DFT results

We ran rev-vdW-DF2 on the reaction PH* → H* + P* on Cu(111) and found that its d(P–H) at the transition state for the bond being cleaved is 1.99 Å, its imaginary frequency of the transition state (magnitude, rigid slab) is 723 1/cm, its q_Bader(ads) at the TS is -0.33 e and its change in forward activation energy on including zero-point energy is -0.08 eV.